Calculated properties

4H-silicon carbide, Zn interstitial defect (Zn_i), 4H polytype, charge +2, no free-carrier scattering, 1e20 defects/cm³ by HSE06 (partly with r2SCAN force constants) + T-matrix and Boltzmann transport (remark: the same calculation in r2SCAN missed its lab check on dopants that give free carriers; the defect's scattering is probably a little low) → lattice thermal conductivity at 300 K (perpendicular to c) 188 W/(m K), lattice thermal conductivity at 300 K (along c) 166 W/(m K)